DFT results

We ran r2SCAN meta-GGA on Ru5Nb2YB2 (space group Cmmm, no. 65) and found that its field gradient Vzz (Y) is 11.7 ×10²¹ V/m² and its field gradient's asymmetry (Y) is 0.32. When YRhAgAu (space group Pmmm) is calculated with r2SCAN meta-GGA, the mean Bader basin volume (Y) is 13.4 Å³, the mean Bader basin volume (Rh) is 19.8 Å³, the mean Bader basin volume (Ag) is 17.7 Å³ and the mean Bader basin volume (Au) is 21.7 Å³. When Sc2Hf4Sn3N3 (space group C2/c) is calculated with r2SCAN meta-GGA, the states at the Fermi level is 0.35 per eV per atom. We ran r2SCAN+rVV10 on antimony-121 Mössbauer spectra of PtSbTe (space group Pmn2_1, no. 31) and found that its isomer shift against InSb (Sb) is -1.84 mm/s, its quadrupole coupling (Sb) is -9.98 mm/s, its field gradient Vzz (Sb) is 22.8 ×10²¹ V/m² and its field gradient's asymmetry (Sb) is 0.03. We ran r2SCAN+rVV10 on MnTeSe4 (space group C2/m) and found that its volume is 24.4 Å³ per atom. When BaAgCs2Br5 (space group Cmc2_1, no. 36) is calculated with r2SCAN+rVV10, the energy above hull is 41 meV/atom, the cohesive energy is 3.42 eV/atom and the density is 4.41 g/cm³. When PdSb2 (space group Pnnm, no. 58) is calculated with r2SCAN meta-GGA, the interband ε2 (3 eV) is 16 and the interband ε2 (5 eV) is 5.0. We ran r2SCAN shifted to the HSE06 gap on Y2Ba3H2O5 (space group Imm2, no. 44) and found that its onset of direct absorption at 1 per μm is 5.14 eV, its calculated onset above band gap is 0.34 eV, its onset of direct absorption at 10 per μm is 5.44 eV, its direct absorption at 589 nm is 0.00 per μm and its efficiency of an ideal solar cell 0.5 μm thick by direct absorption is 0.0 %. We ran r2SCAN meta-GGA on Cr4Ge2CN (space group P-3m1, no. 164) and found that its shear modulus is 85.2 GPa, its Young's modulus is 217 GPa, its Poisson ratio is 0.27, its density is 6.68 g/cm³, its hydrostatic bulk modulus is 157 GPa and its universal anisotropy index is 0.26. We ran r2SCAN+rVV10 on Pb4K3Cl12 (space group Im-3, no. 204) and found that its states at Fermi level with spin-orbit coupling is 0.21 per eV per atom. When C28H30N4O2S2 (space group P-1, no. 2) is calculated with r2SCAN+rVV10, the mean electron mass is 2.10 electron masses. When Bi2Zr6Te (space group Amm2, no. 38) is calculated with r2SCAN meta-GGA, the nearest neighbours (Zr–Te) is 2.80 Å and the nearest neighbours (Zr–Bi) is 2.96 Å. We ran r2SCAN+rVV10 on MgF2·2H2O (space group C2/m, no. 12) and found that its distance to the next valence band is 0.24 eV. When Sn2Ni4Ca3 (space group C2/m, no. 12) is calculated with r2SCAN meta-GGA, the interband ε2 (0.5 eV) is 53, the interband ε2 (0.75 eV) is 35, the interband ε2 (1 eV) is 22, the interband ε2 (1.25 eV) is 17, the interband ε2 (1.5 eV) is 15 and the interband ε2 (2 eV) is 12. When gamma-CaP2O6 is calculated with r2SCAN meta-GGA, the mean Bader basin volume (Ca) is 12.4 Å³, the mean Bader basin volume (P) is 2.9 Å³ and the mean Bader basin volume (O) is 16.3 Å³. When Y8P3OSe4 (space group R-3m, no. 166) is calculated with r2SCAN meta-GGA, the energy of formation is -2.10 eV per atom. When norbergite-type Fe3BO6 is calculated with HSE06 hybrid DFT, the calculated least direct gap is 3.14 eV. When AlZn3Hf2 (space group Fmmm, no. 69) is calculated with r2SCAN meta-GGA, the electrons per atom (filled shells, Hf 5d) is 3.6, the band centre from the Fermi level (filled shells, Hf 5d) is -2.04 eV, the electrons per atom (filled shells, Zn 3d) is 9.9, the band centre from the Fermi level (filled shells, Zn 3d) is -7.41 eV, the electrons per atom (filled shells, Al 3p) is 3.0 and the band centre from the Fermi level (filled shells, Al 3p) is -2.98 eV. When Na2Cd(SO4)2·2H2O (space group P21/c) is calculated with r2SCAN meta-GGA, the shear modulus is 18.3 GPa, the Young's modulus is 47.9 GPa, the Poisson ratio is 0.31, the density is 3.16 g/cm³, the hydrostatic bulk modulus is 41.6 GPa and the universal anisotropy index is 0.65. When Pu2AsON (space group P3m1, no. 156) is calculated with r2SCAN meta-GGA, the net moment is 1.60 μB per atom. We ran r2SCAN+rVV10 on Mo2WTe2Se2S2 (space group P3m1, no. 156) and found that its states at the Fermi level per eV per atom of its element (W 5d) is 0.073, its states at the Fermi level per eV per atom of its element (Mo 4d) is 0.014, its states at the Fermi level per eV per atom of its element (Te 5s) is 0.00, its states at the Fermi level per eV per atom of its element (Te 5p) is 0.097, its states at the Fermi level per eV per atom of its element (Se 4p) is 0.00 and its states at the Fermi level per eV per atom of its element (S 3p) is 0.002. We ran r2SCAN meta-GGA on LaAu2In3 (space group C2/m) and found that its mean Bader charge (La) is 1.56 e, its mean Bader charge (Au) is -1.17 e and its mean Bader charge (In) is 0.26 e. When Sr3NaSbO6 (space group R-3c, no. 167) is calculated with r2SCAN meta-GGA, the field gradient Vzz (O) is 7.44 ×10²¹ V/m², the field gradient's asymmetry (O) is 0.14, the quadrupole coupling size (O) is 4.60 MHz and the highest NQR line (O) is 1.38 MHz. When ZnFeO5P (space group Cc, no. 9) is calculated with r2SCAN+U, the electron density of states mass is 23 m_e, the effective density of conduction states at 300 K is 2.8e+21 per cm³, the distance to the next conduction band of its spin is 0.00 eV, the hole mass is 2.0 m_e, the hole density of states mass is 4.7 m_e and the effective density of valence states at 300 K is 2.6e+20 per cm³. We ran r2SCAN meta-GGA on Sr2Pt (space group Pnnm) and found that its states at Fermi level with spin-orbit coupling is 0.24 per eV per atom. When BiLi6P (space group R-3m, no. 166) is calculated with r2SCAN meta-GGA, the distance to the next valence band is 0.00 eV. We ran r2SCAN+U on TcFeAcO6 (space group P312, no. 149) and found that its distance to the next valence band of its spin is 0.92 eV. We ran r2SCAN meta-GGA on ZnMgO2 (space group P3m1, no. 156) and found that its mean Bader charge (Mg) is 1.73 e, its mean Bader charge (Zn) is 1.26 e and its mean Bader charge (O) is -1.50 e. We ran r2SCAN meta-GGA on Ga2YLa (space group Amm2, no. 38) and found that its colour CIELAB (L*) is 76, its colour CIELAB (a*) is 0.00, its colour CIELAB (b*) is 1 and its colour CIELAB (C*) is 1. We ran HSE06 hybrid DFT on MnAs2F12 (space group I-42d, no. 122) and found that its calculated band gap is 5.94 eV. When Ag5LaCa4 (space group P4/mmm, no. 123) is calculated with r2SCAN meta-GGA, the elastic constant (C11) is 56.7 GPa, the elastic constant (C12) is 33.6 GPa, the elastic constant (C13) is 33.2 GPa, the elastic constant (C33) is 63.2 GPa, the elastic constant (C44) is 19.9 GPa and the elastic constant (C66) is 21.2 GPa. When Zn3CoSc8 (space group P6_3mc, no. 186) is calculated with r2SCAN meta-GGA, the resistivity times mean free path along worst axis is 48.3 ×10⁻¹⁶ Ω m².